{"formula": "NaSr2Ga7", "sg": "C222, orthorhombic", "case": "(001) surface", "xc": "DFT-r2SCAN", "workfunction [eV]": 2.95}
{"formula": "ThSi2", "sg": "P6/mmm, hexagonal", "case": "(10-11) surface", "xc": "DFT-r2SCAN", "workfunction [eV]": 3.78}
{"formula": "Mn2Al13", "sg": "P-1", "case": "(1-10) surface", "xc": "DFT-r2SCAN", "workfunction [eV]": 4.26}
{"formula": "ZrIn", "sg": "P4/mmm, tetragonal", "case": "(100) surface", "xc": "DFT-r2SCAN", "workfunction [eV]": 4.20}
{"formula": "HoZrSb", "sg": "I4/mmm, tetragonal", "case": "(001) surface", "xc": "r2SCAN+rVV10", "workfunction [eV]": 2.60}
{"formula": "KTa2Te4", "sg": "C2/m", "case": "(100) surface", "xc": "DFT-r2SCAN", "workfunction [eV]": 1.77}
{"formula": "Ti3Ru", "sg": "Immm", "case": "(012) surface", "xc": "DFT-r2SCAN", "workfunction [eV]": 3.58}
{"formula": "TlCu4S3", "sg": "P4/mmm", "case": "(001) surface", "xc": "DFT-PBEsol", "workfunction [eV]": 3.68}
{"formula": "LaZn3Si", "sg": "I4mm, tetragonal", "case": "(110) surface", "xc": "DFT-r2SCAN", "workfunction [eV]": 3.62}
{"formula": "Ni3Pt4Ga", "sg": "I4/mmm, tetragonal", "case": "(112) surface", "xc": "DFT-r2SCAN", "workfunction [eV]": 4.71}
{"formula": "BaPd2Sb2", "sg": "I4/mmm, tetragonal", "case": "(112) surface", "xc": "r2SCAN+rVV10", "workfunction [eV]": 3.85}
{"formula": "VZn6", "sg": "R-3", "case": "(10-11) surface", "xc": "r2SCAN+rVV10", "workfunction [eV]": 4.34}
{"formula": "Sc2In2N", "sg": "R-3m, rhombohedral", "case": "(0001) surface", "xc": "r2SCAN+rVV10", "workfunction [eV]": 4.44}
{"formula": "Nb2Co3Ge", "sg": "P63/mmc, hexagonal", "case": "(10-11) surface", "xc": "DFT-r2SCAN", "workfunction [eV]": 3.99}
{"formula": "TiTa2C3", "sg": "Immm, orthorhombic", "case": "(103) surface", "xc": "DFT-r2SCAN", "workfunction [eV]": 3.55}
{"formula": "HfCrSi", "sg": "Pnma", "case": "(101) surface", "xc": "DFT-r2SCAN", "workfunction [eV]": 3.85}
{"formula": "Sc3PbC", "sg": "Pm-3m", "case": "(310) surface", "xc": "r2SCAN+rVV10", "workfunction [eV]": 3.19}
{"formula": "BaPd5Si2", "sg": "Immm, orthorhombic", "case": "(121) surface", "xc": "DFT-r2SCAN", "workfunction [eV]": 3.80}
{"formula": "half-Heusler ZrPdSn", "case": "(100) surface", "xc": "r2SCAN+rVV10", "workfunction [eV]": 3.81}
{"formula": "B2 YAg", "case": "(110) surface", "xc": "DFT-r2SCAN", "workfunction [eV]": 3.35}
{"formula": "HfPtZn", "sg": "Cmcm, orthorhombic", "case": "(010) surface", "xc": "DFT-PBEsol", "workfunction [eV]": 4.43}
{"formula": "La4Sb2O", "sg": "I4/mmm, tetragonal", "case": "(112) surface", "xc": "r2SCAN+rVV10", "workfunction [eV]": 3.02}
{"formula": "K4Au8Ga", "sg": "C2/m", "case": "(100) surface", "xc": "DFT-r2SCAN", "workfunction [eV]": 2.92}
{"formula": "RuRh2", "sg": "I4/mmm, tetragonal", "case": "(103) surface", "xc": "DFT-r2SCAN", "workfunction [eV]": 5.07}
{"formula": "Hf2N", "sg": "Pnnm, orthorhombic", "case": "(111) surface", "xc": "r2SCAN+rVV10", "workfunction [eV]": 4.10}
{"formula": "MgPdAl", "sg": "P63/mmc", "case": "(0001) surface", "xc": "DFT-r2SCAN", "workfunction [eV]": 3.40}
{"formula": "HfCu2", "sg": "I4/mmm, tetragonal", "case": "(001) surface", "xc": "DFT-r2SCAN", "workfunction [eV]": 4.81}
{"formula": "RbCuTe2", "sg": "P4/nmm, tetragonal", "case": "(100) surface", "xc": "r2SCAN+rVV10", "workfunction [eV]": 4.24}
{"formula": "Mn3Pd7", "sg": "C2/m, monoclinic", "case": "(310) surface", "xc": "DFT-r2SCAN", "workfunction [eV]": 4.45}
{"formula": "TiV3C", "sg": "Pnma, orthorhombic", "case": "(103) surface", "xc": "DFT-r2SCAN", "workfunction [eV]": 3.84}
{"formula": "Hf2Sb2H", "sg": "C2/m, monoclinic", "case": "(001) surface", "xc": "DFT-r2SCAN", "workfunction [eV]": 4.06}
{"formula": "MnNiAl2", "sg": "P4/mmm, tetragonal", "case": "(103) surface", "xc": "DFT-r2SCAN", "workfunction [eV]": 4.41}